DFT results

Mo<sub>2</sub>SSe<sub>2</sub>Te in P-6m2, V<sub>S</sub>[0] defect, supercell of 36 atoms by LDA (remark: doubtful: the moment doesn't fit the electron count, so bands are partly filled on this k-mesh) → total spin moment m<sub>s</sub> of the cell 0.684 μ_B, highest spin magnetic moment among all atomic sites 0.187 μ_B
Ba<sub>4</sub>SeTe<sub>3</sub> in Pmmm, Sb<sub>Te</sub> defect (site 2 of 2), on 1 of 12 sublattice sites by optB88-vdW → total spin moment m<sub>s</sub> of the cell 0.999 μ_B, highest spin magnetic moment among all atomic sites 0.239 μ_B
AlPSe<sub>3</sub> in C2/m, Se<sub>P</sub>[0] defect, supercell of 30 atoms by rVV10 → total spin moment m<sub>s</sub> of the cell 1 μ_B, highest spin magnetic moment among all atomic sites 0.211 μ_B
MnScO<sub>3</sub> in P2<sub>1</sub>/c, S<sub>O</sub> defect (site 1 of 3), on 1 of 24 sublattice sites by rev-vdW-DF2+U (remark: not the ground state) → total spin moment m<sub>s</sub> of the cell 32 μ_B, highest spin magnetic moment among all atomic sites 3.861 μ_B